First-principles data

1. CoAlF6 (Fm-3m), (111)-oriented surface: r²SCAN (remark: may be polar) surface energy per unit area 0.77 J/m²
2. InAs3O9 (Cc), (010)-oriented surface: r²SCAN surface energy per unit area 1.25 J/m²
3. Na4SnSe4 (P-421c), (112)-oriented surface: r²SCAN+rVV10 surface energy per unit area 0.41 J/m²
4. Cu2RhSiTe4 (I-42m), (114)-oriented surface: r²SCAN (remark: perhaps lowered by a distortion) surface energy per unit area 0.21 J/m²
5. Hf3Zr3O10Se2 (Pc), (010)-oriented surface: r²SCAN+rVV10 surface energy per unit area 1.67 J/m²
6. CuTa2O6 (Immm), (110) surface: r²SCAN+U surface energy per unit area 1.15 J/m²
7. CaFe2O4-type NaCrTiO4, (001)-oriented surface: r²SCAN surface energy per unit area 0.83 J/m²
8. Gd2MgGeO6 (P21/c), (11-2)-oriented surface: r²SCAN surface energy per unit area 1.40 J/m²
9. Sr11P6O2 (C2), (11-2)-oriented surface: r²SCAN (remark: may be polar) surface energy per unit area 0.51 J/m²
10. GaAl(NH3)Se3 (P21), (001) surface: r²SCAN+rVV10 surface energy per unit area 0.22 J/m²
11. SF6 (P-3m1), (30-32) surface: r²SCAN+rVV10 surface energy per unit area 0.11 J/m²
12. aluminium tantalate (P2/c), (11-1)-oriented surface: r²SCAN surface energy per unit area 1.17 J/m²
13. CaIr2SiAs (P4/nmm), (112)-oriented surface: r²SCAN surface energy per unit area 1.03 J/m²
14. KHg4Ga5S12 (P1), (010)-oriented surface, a different cut: r²SCAN surface energy per unit area 0.44 J/m²
15. Zr3W2Si3C (P63/mcm), (11-22)-oriented surface: r²SCAN surface energy per unit area 2.28 J/m²
16. WRe3C2 (P-6m2), (10-10)-oriented surface: r²SCAN surface energy per unit area 3.63 J/m²
17. Fe4Ni5Al10 (I4/m), (110)-oriented surface: r²SCAN surface energy per unit area 2.09 J/m²
18. MnRhGe (Pnma), (210)-oriented surface: r²SCAN surface energy per unit area 1.46 J/m²
19. Mg3Ni5Pt (R-3m), (10-11) surface: r²SCAN surface energy per unit area 1.74 J/m²
20. LuAP (P21/m), (10-1)-oriented surface: r²SCAN surface energy per unit area 1.46 J/m²
21. LaCdTiNbO7 (Imma), (031)-oriented surface: PBEsol surface energy per unit area 0.99 J/m²
22. cesium tellurate (Pnma), (011)-oriented surface: r²SCAN+rVV10 surface energy per unit area 0.35 J/m²
23. K2Ni2Si2O7 (P-31m), (20-21)-oriented surface: r²SCAN surface energy per unit area 0.71 J/m²
24. Ag3TaO4 (I-43m), (310)-oriented surface: r²SCAN surface energy per unit area 0.58 J/m²
25. ScRh2Sb (I4/mmm), (100)-oriented surface: r²SCAN surface energy per unit area 1.35 J/m²
26. Heusler TiMnCo2 (Fm-3m), (110)-oriented surface: r²SCAN surface energy per unit area 2.55 J/m²
27. mullite-type Bi2Fe4O9, (110)-oriented surface: r²SCAN surface energy per unit area 0.95 J/m²
28. NaSr7Ir4Ta4O24 (P1), (010)-oriented surface: r²SCAN surface energy per unit area 1.36 J/m²
29. Ni2AlSi (P21), (102)-oriented surface, NM calculation: r²SCAN surface energy per unit area 1.46 J/m²
30. perovskite strontium germanate, (211)-oriented surface, a different cut: r²SCAN surface energy per unit area 1.75 J/m²
31. LiRhAl2 (Cmcm), (010) surface: r²SCAN surface energy per unit area 1.24 J/m²
32. NbCu3Po4 (P-43m), (100)-oriented surface: r²SCAN surface energy per unit area 0.37 J/m²